Calculated properties

r²SCAN ΔSCF on r²SCAN+rVV10 geometries gives a Cl atom (in BCl2; bonded to B) of the adsorbed product of the step BCl3 → BCl2* + Cl* on bare alpha-Al₂O₃ (0001) (surface coverage 0.73 nm⁻²) (remark: its lab check passed, but had no case like this; the product may have lower forms) a Cl 2p3/2 BE (vs. E_vac of the adsorbate-free surface, one-point calibration to experiment) of 206.79 eV.

HSE06 ΔSCF on r²SCAN+rVV10 geometries gives a C atom (in C16H40N4Ta, which has no bond to the surface; bonded to 3 H and C; one of 9 alike) of reacted Ta(NtBu)(NEt2)3 (turned into C16H40N4Ta (with H from the slab, with no bond to the surface)) on β-Si₃N₄(0001) (6.0 OH/nm², 6.0 NH/nm²) (surface coverage 0.67 nm⁻²) (remark: its lab check passed, but had no case like this; the surface is metastable, as it has a lower form; other products may be lower) a C 1s BE (vs. E_vac of the adsorbate-free surface, one-point calibration to experiment) of 290.86 eV.

r²SCAN on HSE06 geometries gives O on N's site next to S on N's site in BN (F-43m) (charge +1, spin 1/2, about Cs symmetry, nucleus: N with 4 B at 1.55 to 1.57 Å, 3.68 Å from the atom with the most spin, mean of 2 alike) (remark: this charge is never the stable one) a ¹⁴N nuclear quadrupole coupling constant of -0.17 MHz and a spin density integrated over the atom's Voronoi cell of 0.009 electrons.

HSE06 ΔSCF gives a Ge atom (bonded to 2 O at 1.75 to 2.04 Å and 2 Ge at 2.43 to 2.45 Å; 2.5 Å from the defect's centre; 1.0 Å into the Ge from the interface) at interstitial H (charge +1; 0.1 Å into the amorphous GeO2 from the interface) in a stack of GeO2 on Ge(001) (remark: atoms' shifts narrowly missed their lab check; one small model of the interface) a Ge 2p BE shift (zero at the mean line inside defect-free Ge) of 1.63 eV.

HISS gives substitutional cobalt on the titanium site in rutile (TiO₂) (total magnetic moment 3 μB for q = +2 and 2 μB for q = +1) (remark: the same atoms are lower as another defect; one charge is never the lowest (negative U); depends on the cell's size; such values missed their lab check) an effective mode energy in charge state +2, one-dimensional +2/+1 configuration coordinate of 33 meV, an energy released on relaxing charge state +1 from the equilibrium geometry of charge state +2 to its own of 1.37 eV, a S_HR in charge state +1, from the geometry of charge state +2 of 34, an effective mode energy in charge state +1, one-dimensional +2/+1 configuration coordinate of 36 meV and a PL FWHM (0 K, electron capture, initial charge +2) of 0.53 eV.

r²SCAN gives an ordered alloy with boron at a site fraction x = 1/4 on the aluminum sublattice of AlN (P6₃mc) (wurtzite, neutral Al₃BN₄ cell (Cm), whole (0001) planes of B, shear on the (101̄0) plane in the [1̄21̄0] direction, other stresses relaxed) (remark: the cell distorts with no load, and only one orientation of that was followed; B has broken a bond, so the cell is no longer wurtzite) a true shear stress τ at γ = 21% of 12.3 GPa, a true shear stress τ at γ = 22.8% of 12.1 GPa and a true shear stress τ at γ = 24.5% of 11.5 GPa.

transition-state theory with Eckart tunneling on r²SCAN-D4//ωB97X-D3(BJ) predicts that the gas-phase ligand exchange RuF5 + SiH(CH3)3 → RuHF4 + SiF(CH3)3 (remark: not checked against measurements; in ωB97M-V at 300 °C it's limited by collisions, so only an upper bound; overstated, as the saddle lies below the reactants) has a log₁₀[k_∞(100 °C)/(cm³ molec⁻¹ s⁻¹)] of -9.5, a log₁₀[k_∞(200 °C)/(cm³ molec⁻¹ s⁻¹)] of -9.5, a log₁₀[k_∞(300 °C)/(cm³ molec⁻¹ s⁻¹)] of -9.4 and a log₁₀[k_∞(400 °C)/(cm³ molec⁻¹ s⁻¹)] of -9.4.

r²SCAN-D4//ωB97X-D3(BJ) predicts that the exchange reaction GaF₃(g) + Ga(CH₃)₃(g) → Ga(CH₃)F₂(g) + Ga(CH₃)₂F(g) (remark: not checked against measurements) has a Δ_rH(298 K) of -74.6 kJ/mol.

r²SCAN predicts that ZnS (F-43m) (in tension along [100], other stresses relaxed) (remark: on a k-mesh that may miss the band edges) has a calculated E_gap (tensile strain = 12.5%) of 2.15 eV, a calculated E_gap (tensile strain = 15%) of 1.99 eV, a calculated E_gap (tensile strain = 17.5%) of 1.80 eV, a calculated E_gap (tensile strain = 20%) of 1.61 eV, a calculated E_gap (tensile strain = 22.5%) of 1.39 eV and a calculated E_gap (tensile strain = 25%) of 1.15 eV.

HSE gives a Ge atom (bonded to 2 Si at 2.41 to 2.58 Å and 2 Ge at 2.45 to 2.46 Å; 4.2 Å from the defect's centre; 7.7 Å into the Si0.5Ge0.5 from the other interface) at interstitial H (charge -1; 7.9 Å into the Si0.5Ge0.5 from the interface) in a stack of SiO2 on Si0.5Ge0.5(001) strained to Si (remark: one small model of the interface; the alloy is an ordered stand-in) a germanium partial atomic charge (IAO scheme, ground state) of -0.15 e.

GGA-PBEsol gives the (375) surface of TiN (Fm-3m) (unreconstructed, vicinal to Ti-ended (111), second lowest-energy edge termination in PBEsol at midway chemical potentials, whose least coordinated atom is Ti with 2 neighbours, stoichiometric) (remark: not checked against measurements) an E_surf (chemical potentials midway between the pure elements' limits) of 3.96 J/m^2.

r²SCAN+rVV10 predicts that AlN:Ca,Ti (8.33 and 8.33 cat%, respectively), layered hexagonal structure with the layers fixed flat (lattice-matched in plane to wurtzite (0001), biaxially strained by -1%, one SQS supercell (Al₄₀Ca₄Ti₄N₄₈)) (remark: not checked against measurements) has a unit-cell edge length a of 3.148 angstrom and a cell length c of 4.528 angstrom.

binary-encounter-Bethe (BEB) theory on G0W0 levels//ωB97X-D3(BJ) predicts that gaseous PtBr (name: platinum monobromide) (remark: not checked against measurements) has a peak total electron-impact ionisation cross-section of 12.1 Å² and a peak position of the electron-impact ionization cross section of 66 eV.

r²SCAN ΔSCF on r²SCAN+rVV10 geometries predicts that a C atom (bonded to H, 2 C and Mg, and to Ta of the surface; C-C 1.42 to 1.43 Å, C-Mg 2.38 Å, C-surface Ta 2.81 Å) of intact adsorbed MgCp2 on clean cubic TaN(100) in a distorted geometry (surface coverage 0.65 nm⁻²) (remark: not checked against measurements; the thin slab distorts; the surface is metastable, as it has a lower form; partly dissociated, with a bond stretched by over 18%; the slab is probably too thin, so it may be 0.4 eV off) has a core-level C 1s binding-energy shift (relative to C bonded to H, 2 C and Mg in gaseous MgCp2, after adding the adsorbate-free surface's work function) of -1.54 eV, an initial-state part of the C 1s shift (relative to C bonded to H, 2 C and Mg in gaseous MgCp2, after adding the adsorbate-free surface's work function) of 0.69 eV and a final-state (screening) part of the C 1s shift (relative to C bonded to H, 2 C and Mg in gaseous MgCp2, after adding the adsorbate-free surface's work function) of -2.23 eV.

PBEsol ΔSCF on r²SCAN geometries gives F on O's site next to Zr on Hf's site in monoclinic HfO2 (P21/c) (charge +1, on the O site with 3 Hf at 2.04 to 2.14 Å, atom: Hf with 6 O at 2.04 to 2.22 Å and 1 F at 2.18 Å, 2.2 Å from the defect) (remark: such values missed their lab check, which had only other elements; the frozen core may make Hf's shifts 10 to 20% too large) a Hf 4f core-electron binding energy shift (ΔCEBE) relative to the pristine lattice of 0.51 eV.

HSE predicts that substitutional yttrium on the hafnium site in HfZrO₄ (Pc) (polar orthorhombic phase, Hf and Zr in alternate (001) planes, charge +1, spin 1, about C1 symmetry, nucleus: Y with 7 O at 2.15 to 2.40 Å, part of the defect, 4.63 Å from the atom with the most spin) (remark: a lower, rearranged state exists; the defect's images may have set the spin's place; the isotropic part lacks core polarization) has a ⁸⁹Y isotropic hyperfine coupling constant of -1.25 MHz and an Y-89 axial HFCC b (A∥ = a_iso + 2b) of -0.51 MHz.

PBEsol ΔSCF on r²SCAN+rVV10 geometries predicts that a C atom (bonded to H and 2 C, and to Cu of the surface; one of 3 alike) of intact adsorbed (1,3-cyclohexadiene)(methylcyclopentadienyl)iridium on clean Cu(111) surface (surface coverage 0.67 nm⁻²) (remark: its lab check passed, but had no case like this; partly dissociated, with a bond stretched by over 18%) has a C 1s core-level binding energy relative to E_F (calibrated against one experimental peak) of 284.01 eV.

r²SCAN predicts that a Ga atom (neighbours O at 1.84, 1.88 and 1.91 Å; H at 1.54 Å; nearest metal Zn at 2.79 Å; 1.54 Å from the defect) at an O vacancy holding one H (charge -1; as H on metal; the missing O was bonded to 3 Ga; nearest metals Ga at 1.5 Å, Ga at 1.9 Å, Ga at 2.0 Å, Zn at 2.5 Å and Zn at 3.4 Å) in amorphous GaZnO_x (Ga/Zn = 1/2) (remark: not checked against measurements; a learned potential made the glass; it may ionize in a larger cell; metals trap two of the electrons, and in HSE06 such forms are almost never as stable as charge +1; without the cell's charged background, about 0.2 eV higher per unit of positive charge; with the core hole its sign may differ) has a Ga 1s binding energy shift without final-state effects, relative to the Ga average in the defect-free film of -0.32 eV and an initial-state ΔBE(Ga 1s) vs. the same atom without the defect of -0.67 eV.

r²SCAN gives an O atom (bonded to 3 Ga at 1.83 to 2.00 Å) in amorphous In-Ga oxide (In:Ga = 1:5) (defect-free, quenched sample 3) (remark: such values missed their lab check; a learned potential made the glass) a C_Q (e²qQ/h) of ¹⁷O of 4.25 MHz and an asymmetry parameter η of the electric field gradient tensor of 0.24.

transition-state theory on RPBE//r²SCAN+rVV10 gives the ligand transfer F* + SiCl3(CH3) → Cl* + SiFCl2(CH3), which hands Cl to a top In atom (originally bonded to 3 O and 3 F) on fluorinated bixbyite In₂O₃(111), F areal density 3.4 × 10¹⁴ cm⁻² (1.78 nm² surface cell) (remark: r2SCAN+rVV10 missed its lab check on barriers) a log10 of the gas-surface reaction rate per open site in s⁻¹ at 1 Torr and 150 °C, gas phase as the initial state of -21.1, a log10 of the gas-surface reaction rate per open site in s⁻¹ at 1 Torr and 250 °C, gas phase as the initial state of -17.0 and a log10 of the gas-surface reaction rate per open site in s⁻¹ at 1 Torr and 350 °C, gas phase as the initial state of -14.2.

ωB97M-V/C-PCM//B3LYP-D4 gives H₂SO₅-mediated oxidation of the Si-Si bond of SiH₃-SiH₃ (cluster model for Si) in water (microsolvated by 3 additional waters, 1 M etchant with its components preassociated, oxidation in a single step) (remark: this method missed its lab check; the change with temperature is unreliable; another saddle is lower in this method) a log10(k_Eyring/s⁻¹) per bond at 80 °C with 1 mol/L pre-associated etchant of -11.1 and a log10(k_Eyring/s⁻¹) per bond at 130 °C with 1 mol/L pre-associated etchant of -9.1.

ωB97X-D3(BJ) predicts that the gas-phase protolysis Pt(CH3O)(CH3)(CO)2 + CH3OH → Pt(CH3O)2(CO)2 + CH4 has an activation entropy ΔS‡ at 298 K and 1 bar for the singlet pathway from isolated reactants of -163.5 J/(mol K) and a ZPE contribution to ΔH‡ relative to the separated reactants on the singlet surface of -11.0 kJ/mol.

r²SCAN+rVV10//rev-vdW-DF2 gives the reaction AlCl3* → AlCl2* + Cl* on Al/Sc-terminated Al3Sc(111) precovered with 2.5 (MeCp) per nm² (surface cell area 2.03 nm²) (remark: the same calculation in rev-vdW-DF2 missed its lab check on clean surfaces' barriers; the saddle has no imaginary mode on a rigid slab; the surface itself rearranges; the layer rearranges into a higher form than its reference, and a lower one may exist; may include a further rebuilding of the surface; the clean surface's cell may differ in width) a transition-state energy relative to that on the clean surface, both referenced to the gas phase of 0.28 eV.

r²SCAN on r²SCAN+rVV10 geometries predicts that the reaction Si-Si + H2 → Si-H + H-Si of one molecule with one Si-Si bond in Si-rich hydrogenated amorphous silicon nitride (a-SiN:H, 13 at.% H, Si₅₂N₅₆H₁₆ supercell) (low-product site with a 2.37 Å Si–Si bond, target Si bound to 3 N and 1 Si, leaving Si bound to 3 N and 1 Si inclined at 98°, 98° and 117° to the bond) (remark: the same calculation in r2SCAN+rVV10 missed its lab check on reaction energies; the glass is a bond-switching model) has an energy change on reaction, starting from the free gas and the gas-free glass (negative when favoured) of -0.47 eV.

HSE06 on r²SCAN geometries predicts that sulfur-doped InSb (F-43m) with a dopant concentration of 4.5×10²⁰ atoms/cm³ (3.12% of the antimony replaced) (neutral dopants in a periodic supercell, lattice constants fixed at the undoped r2SCAN+rVV10 values, without SOC) (remark: this method missed its lab check) has a calculated electron-induced band gap change in the pristine host (jellium model, equal carrier density) of -0.012 eV.

harmonic transition-state theory on RPBE//rev-vdW-DF2 predicts that the reaction SiH(CH3)3* → SiH(CH3)2* + CH3* on Ru(0001) precovered with 3.1 Me-amd per nm² (1.59 nm² cell, Me-amd: N,N'-dimethylacetamidinate) (remark: the barrier may be too high, as the path starts above the reactants' lowest state; the barrier may be too low, as DFT didn't follow the whole path; may be too fast, as any rise to the separated fragments isn't counted; the reactant is unbound in this method, so this means little) has a log10(k_f/s⁻¹) at 200 °C of -24.7, a log10(k_f/s⁻¹) at 300 °C of -18.2 and a log10(k_f/s⁻¹) at 400 °C of -13.7.

r²SCAN predicts that Ga₂O₃ (C2/m) (isostructural with β-Ga2O3, b < c < a setting, β = 104°, [001] compressive loading, remaining stresses relaxed to zero) has a lateral strain ε_lat normal to the plane containing the load axis and [010] at 0.8% longitudinal compressive strain of 0.5 %, a lateral strain ε_lat normal to the plane containing the load axis and [010] at 2% longitudinal compressive strain of 1.4 %, a lateral strain ε_lat normal to the plane containing the load axis and [010] at 4% longitudinal compressive strain of 2.6 %, a lateral strain ε_lat normal to the plane containing the load axis and [010] at 6% longitudinal compressive strain of 3.8 %, a lateral strain ε_lat normal to the plane containing the load axis and [010] at 8% longitudinal compressive strain of 5.0 % and a lateral strain ε_lat normal to the plane containing the load axis and [010] at 10% longitudinal compressive strain of 6.3 %.

HSE06 on r²SCAN+rVV10 geometries gives zinc blende GaN with Mg on 8.33% of the cation sites and Ge on 8.33% of the cation sites (stress-free, one quasi-random Ga40Mg4Ge4N48 cell) (remark: this method missed its lab check) a calculated band gap (counting any defect levels) of 2.77 eV.

transition-state theory on r²SCAN on r²SCAN+rVV10 geometries gives one H2O molecule in amorphous CaMgSi2O6 (remark: not checked against measurements; a learned potential made the glass; for the intact gas, which may also react with the glass; uncertain by an order of magnitude or more; a real film may be far more permeable; in some cells the gas reacts beyond the saddle, or a lower path may be missing, or one of the path's saddles is unconfirmed, so the barrier may be too low) a decadic logarithm of the gas permeability coefficient in mol/(m s Pa), low-concentration limit, 200 °C, median of 5 model cells of -22.7, a decadic logarithm of the gas permeability coefficient in mol/(m s Pa), low-concentration limit, 400 °C, median of 5 model cells of -20.8 and a decadic logarithm of the gas permeability coefficient in mol/(m s Pa), low-concentration limit, 900 °C, median of 5 model cells of -18.7.

LAK on r²SCAN geometries predicts that an O atom (bonded to 3 In and 1 Zn; 3.52 Å from the defect) at an O vacancy (charge +2; the missing O was bonded to 1 In, 1 Ga and 1 Zn; nearest metals Zn at 2.3 Å, In at 2.4 Å, Ga at 2.6 Å, In at 3.0 Å and In at 3.2 Å) in amorphous In-Ga-Zn oxide (In:Ga:Zn = 2:3:1) (remark: such values missed their lab check; a learned potential made the glass; includes a lasting rearrangement of the glass; the sign means little, as η is near 1) has a C_Q (e²qQ/h) of ¹⁷O of -1.54 MHz.

optB86b-vdW on r²SCAN geometries predicts that Mo impurity in Al (Fm3̄m) (remark: the same calculation in r2SCAN missed its lab check on differences between solutes) has an equilibrium vacancy-mechanism diffusion activation energy Q, measured from its lowest-energy site of 2.73 eV.

ωB97M-V/SMD//B3LYP-D4 with no outer waters gives [WO(C₂O₄)₃]²⁻ dissolved in water (pentagonal bipyramidal, singlet, ligand bound by 6 carboxyl O; ligand, in any protonation state: oxalate) an IAO-derived charge on the tungsten atom of 2.13 e, a mean intrinsic atomic orbital charge per oxalate ligand of -1.20 e and an oxo ligand charge (IAO) of -0.52 e.